Calculated properties

TiTa3Co8 in P3m1
functional: DFT (LDA)
a: 4.642 angstrom
cell parameter along the c axis: 7.572 angstrom
crystallographic density D_x: 12.48 g/cc
mean NN distance: 2.438 angstrom
shortest Co–neighbor distance in the first coordination shell: 2.300 angstrom
longest Co–X distance (X = first-shell neighbor): 2.343 angstrom

Sc4AlN5 in No. 12
functional: DFT-PBE
a: 10.40 angstrom
unit-cell parameter b: 3.139 angstrom
cell parameter along the c axis: 7.692 angstrom
crystallographic density D_x: 4.191 g/cc
mean NN distance: 2.190 angstrom
conventional-cell β: 119.1 °

Cd3SeTe2 in I-4m2, at 3 GPa
functional: DFT-PBEsol
a: 4.426 angstrom
cell parameter along the c axis: 18.57 angstrom
crystallographic density D_x: 6.129 g/cc
mean NN distance: 2.681 angstrom
shortest Te–neighbor distance in the first coordination shell: 2.744 angstrom
longest Te–X distance (X = first-shell neighbor): 2.745 angstrom

wurtzite ZnO in P63mc
functional: DFT (LDA)
a: 3.191 angstrom
cell parameter along the c axis: 5.158 angstrom
crystallographic density D_x: 5.941 g/cc
mean NN distance: 1.946 angstrom
shortest distance between zinc and a neighbouring atom: 1.946 angstrom
expt.: a = 3.249 Å, density = 5606 kg/m³ (hexagonal, 293 K)